## hafnium chromium nickel arsenide (Hf4CrNi3As4) (Pm)
DFT (r2SCAN) results
atomic volume: 15 Å³ per atom

## CoAlBO4 (Pnma)
r2SCAN+U results
atomic volume: 9 Å³ per atom

## actinium arsenide (AcAs) (Fm-3m)
r2SCAN+rVV10 results
atomic volume: 33 Å³ per atom

## lutetium molybdenum germanide (LuMoGe) (Pnma)
DFT (r2SCAN) results
atomic volume: 19 Å³ per atom

## niobium manganese carbide (NbMnC) (P4/nmm)
DFT-PBEsol results
atomic volume: 11 Å³ per atom

## scandium rhodium boride (Sc3RhB2) (P63/mmc)
DFT (r2SCAN) results
atomic volume: 15 Å³ per atom

## Cu2CoSe3 (P-3m1)
r2SCAN+rVV10 results
atomic volume: 18 Å³ per atom

## magnesium hafnium boride (Mg3Hf5B8) (P-6m2)
DFT (r2SCAN) results
atomic volume: 13 Å³ per atom

## BaRh2Ge2As4 (P21)
DFT (r2SCAN) results
atomic volume: 22 Å³ per atom

## Ga3Se4 (C2/m)
r2SCAN+rVV10 results
atomic volume: 26 Å³ per atom

## Ag-Zr-Ga compound Ag2ZrGa (I4/mmm)
DFT (r2SCAN) results
atomic volume: 18 Å³ per atom

## niobium platinum silicide (NbPt3Si) (C2/m)
DFT (r2SCAN) results
atomic volume: 15 Å³ per atom

## titanium niobium molybdenum arsenide (TiNb2MoAs4) (Pm)
DFT (r2SCAN) results
atomic volume: 17 Å³ per atom

## beryllium bismuth phosphide (Be3Bi2P4) (P21/m)
r2SCAN+rVV10 results
atomic volume: 19 Å³ per atom

## YFe3Co2 (P6/mmm)
DFT (r2SCAN) results
atomic volume: 15 Å³ per atom

## AuO2 (gold dioxide) (P21/c)
DFT (r2SCAN) results
atomic volume: 11 Å³ per atom

## barium tin oxide (Ba2SnO3) (Pnma)
DFT (r2SCAN) results
atomic volume: 21 Å³ per atom

## cesium potassium arsenide (CsK2As) (Fm-3m)
DFT (r2SCAN) results
atomic volume: 35 Å³ per atom

## barium hafnium tungsten oxide (BaHfWO6) (Pc)
DFT (r2SCAN) results
atomic volume: 16 Å³ per atom

## Cu6MgO8 (Fm-3m)
DFT (r2SCAN) results
atomic volume: 12 Å³ per atom

## yttrium niobium oxide (YNb3O6) (Immm)
DFT (r2SCAN) results
atomic volume: 12 Å³ per atom

## V-Mn-Zn compound V5Mn2Zn3 (Pmmm)
DFT (r2SCAN) results
atomic volume: 14 Å³ per atom

## SrSiF6 (strontium fluorosilicate) (R-3)
DFT (r2SCAN) results
atomic volume: 14 Å³ per atom

## actinium sulfide (AcS2) (P4bm)
DFT (r2SCAN) results
atomic volume: 26 Å³ per atom